DFT results

formula  symmetry  system  functional  remark  result
SbGaSe2Te  -  sheet  GLLB-SC  doubtful: the gap is so narrow that the bands may be inverted  electron effective mass 0.27 m0
ordered Hg0.5Zn0.5Se (11-20)  P3m1, #156  slab thickness = 8.3 Å  RPBE  doubtful: it includes the strain energy of another functional's geometry  surface energy per unit area 0.07 J/m2
hexagonal NbSi2 (0001)  -  slab thickness = 10.9 Å  LDA  doubtful: it includes the strain energy of another functional's geometry  surface energy per unit area 2.61 J/m2
Si4CGe3  Amm2, #38  P_C defect, site fraction 1/4  PBEsol  -  a 3.775 angstrom; b 7.577 angstrom; unit cell dimension c 10.64 angstrom; mean distance between the dopant and its 4 nearest neighbours 2.475 angstrom; relative variation of the volume per atom 3.190 %
BaS2  C2/c  neutral Ba vacancy, 24-atom cell, Ba-rich  PBE+D4  doubtful: it includes the strain energy of another functional's geometry  defect formation energy 6.37 eV
ordered RuP0.5As0.5 (0 1 0)  Pmn2_1, #31  slab thickness = 11.2 Å  PW91  -  WF 4.62 eV
ZrSSe  -  V_Zr[0] defect (next to 2 S and 4 Se) in a sheet, periodic cell with 36 atoms  r2SCAN  -  electron affinity χ 5.18 eV
HgLiP  R3m, #160  V_Hg[0] defect, referenced to the elemental phases, 24 atoms per supercell, biaxial ε∥ = +3% in (111)  PBE+D3(BJ)  doubtful  defect formation energy 2.14 eV
In3Se2S  Cm, #8  2D sheet, 1-layer  optB88-vdW  doubtful  electron affinity χ 4.42 eV
Ba3ZrHf2O9  P4/mmm  neutral Ba vacancy (site 1 of 2), 30-atom cell  PBE  doubtful: the moment doesn't fit the electron count, so bands are partly filled on this k-mesh  calculated largest gap near EF 3.308 eV; calculated E_LUMO − E_HOMO 0.000 eV
β-Si3N4  -  C_N defect (site 2 of 2), x_C = 12.5%  PBEsol  -  net spin magnetisation per cell 0.994 Bohr magnetons; maximum local spin moment 0.340 Bohr magnetons
Ni2Co (0001)  P-3m1, #164  slab thickness = 12.0 Å  vdW-DF  -  net spin moment 1.00 μB/atom